Calculated properties

lanthanum zinc silicide (La₂Zn₃Si) (Fmmm) was studied in PET-OMAD-S (machine-learned potential) (remark: doubtful: it relaxed to a cell whose proportions differ from the given one's by over 8%), where its lowest zone-centre optic mode frequency (negative when imaginary) equals -67.62 cm-1. Within r2SCAN, MnNiS2O8 (P-3m1) is found to have a Hill-averaged shear modulus GH of 38.29 GPa, an isotropic Young's modulus in the Voigt–Reuss–Hill (VRH) scheme of 102.5 GPa, a second-order elastic constant C11 of 208.9 GPa, a second-order elastic constant C12 of 92.07 GPa, a second-order elastic constant C13 of 67.71 GPa and a second-order elastic constant C33 of 122.6 GPa. intermetallic Ca₄Ni₄Al (C2/m) ((010) biaxial strain, ε = +1.5%) was studied in HISS, where its E_strained − E_unstrained equals 2.668 meV per atom and its average in-plane stress (tensile positive) equals 1.394 GPa. strontium molybdenum oxide (Sr₂MoO₅) (I4mm) was studied in HSE06, where its theoretical density equals 4.231 g cm⁻³, its mean NN distance equals 1.985 Å, its lattice parameter a equals 5.975 Å, its unit-cell edge length c equals 7.723 Å and its average of the 4 shortest interatomic distances from the Sr site equals 2.472 Å. Within PBEsol, perovskite-type Rh₃CeB is found to have a lattice parameter a of 4.178 Å, a theoretical density of 10.47 g cm⁻³ and a mean NN distance of 2.262 Å. In experiments on it, a = 4.188 Å (anti-perovskite, X-ray diffraction). intermetallic Cr₁₃CoIr₂ (P4/mmm) was studied in PBEsol (remark: doubtful), where its bulk modulus B equals 239 GPa. Within r2SCAN, Zn₄S₂SeTe (Pm) ((001) biaxial strain, ε = -0.8%) is found to have a CBM effective mass of 0.18 m0. Mg3RuPd2InGe2 (Amm2) was studied in rev-vdW-DF2 (remark: doubtful: it includes the strain energy of another functional's geometry), where its E_f equals -0.42 eV per atom. ordered Al₂Te₁.₅Se₁.₅ (Cm) (using the Al₄Te₃S₃ cell parameters) was studied in PBEsol, where its calculated smallest valence-to-conduction band gap at the same k-point equals 1.916 eV. Al₂In₃P₃Sb₂ (Imm2) (using the In₃Al₂As₃Sb₂ cell parameters) was studied in PBEsol, where its energy at which optical absorption first reaches 10 per micrometre equals 1.669 eV, its reflectivity at 589 nm equals 41.39 %, its real refractive index (589 nm) equals 4.288, its extinction coefficient at 589 nm equals 1.142, its real refractive index (193 nm) equals 0.882 and its extinction coefficient at 193 nm equals 2.224. Within r2SCAN+D3(BJ), hafnium niobium tin sulfide (Hf₂NbSnS₈) (P2/m) (-1% uniaxial deformation along [001]) is found to have a maximum first-shell bond length around niobium of 2.495 Å and an average Poisson strain of 0.236 %. WMo3S6Se2 (Imm2) (at 0.5 GPa) was studied in r2SCAN+D3(BJ), where its lattice parameter a equals 3.199 Å, its lattice constant b equals 24.88 Å, its unit-cell edge length c equals 5.535 Å, its theoretical density equals 6.197 g cm⁻³, its mean NN distance equals 2.419 Å and its smallest first-neighbour distance of selenium equals 2.516 Å. TaMo2 (Fd-3m) (on the lattice of TaCr2) was studied in PET-OMat-S (machine-learned potential), where its bulk modulus B equals 500 GPa. Al2Ge2O7 (C2/m) (at 9 GPa) was studied in PBEsol, where its bulk modulus B equals 204 GPa. Sb₂AuTe₄ (P3m1) was studied in HSE06 (remark: doubtful: it includes the strain energy of another functional's geometry), where its E_f equals 0.09 eV per atom. Within BEEF-vdW, intermetallic Co₄Pd₃Ni₃ (P3m1) (+2% axial strain along [112̄0] at fixed cross-section) is found to have a total magnetic moment per atom of 0.99 μ_B/atom. HgZn3Se4 (P-4m2) was studied in BLYP, where its hole eff. mass (directional harmonic avg.) equals 0.120 m0, its Hill-averaged shear modulus GH equals 19.08 GPa, its isotropic Young's modulus in the Voigt–Reuss–Hill (VRH) scheme equals 51.30 GPa, its second-order elastic constant C11 equals 83.72 GPa and its second-order elastic constant C12 equals 28.58 GPa. Within HSE06, rhombohedral lanthanum gallium oxide (+5.4% [0001]/[11̄00] shear strain) is found to have a mean NN distance of 2.052 Å, a smallest first-neighbour distance of oxygen of 1.947 Å and a maximum first-shell bond length around oxygen of 2.015 Å. calcium ruthenium lead oxide (CaRuPb₂O₆) (R3) (R3 ordering, 71% unlike pairs) was studied in PBEsol, where its total magnetic moment per atom equals 0.20 μ_B/atom. Within PBEsol, copper tantalum antimonide (CuTa₂Sb₃) (P4̄m2) is found to have a density of states within about 0.2 eV of the Fermi energy of 0.552 states/eV per atom, a Hill-averaged shear modulus GH of 82.38 GPa, an isotropic Young's modulus in the Voigt–Reuss–Hill (VRH) scheme of 207.0 GPa, a second-order elastic constant C11 of 206.7 GPa, a second-order elastic constant C12 of 109.9 GPa and a second-order elastic constant C13 of 94.65 GPa. Zr₆CSn (R3̄) was studied in r2SCAN, where its E_f equals -0.44 eV per atom. Within HSE06, intermetallic TiPtNiZn (I4̄m2) (remark: doubtful: it includes the strain energy of another functional's geometry) is found to have an E_f of -0.72 eV per atom. orthorhombic perovskite potassium niobium oxide (pressure: 5 GPa) was studied in AM05, where its CBM effective mass equals 0.44 m0. Nb2Cu (P63/mmc) (at 20 GPa) was studied in mBEEF, where its density of states within about 0.2 eV of the Fermi energy equals 0.784 states/eV per atom.